Calculated properties

Crystal  Case  Theory  Remark  Co 2p3/2 binding energy shift relative to the substrate peak [eV]  Initial-state contribution to the substrate-referenced cobalt 2p3/2 binding-energy shift [eV]  Relaxation contribution to the Co 2p3/2 chemical shift with respect to the substrate peak [eV]
clean (0001) surface of cobalt  surface Co atom (bonded to 9 Co, and to I of the adsorbate; 0.1 Å above the adsorbate-free surface's top heavy atom; one of 2 alike) beside intact adsorbed EtI, 1.19 nm⁻² coverage  r2SCAN ΔSCF on r2SCAN+rVV10 geometries  its lab check passed, but had no case like this; at best metastable, as a reacted form is lower; about the mean of a spin-split line  -0.14  -0.20  0.06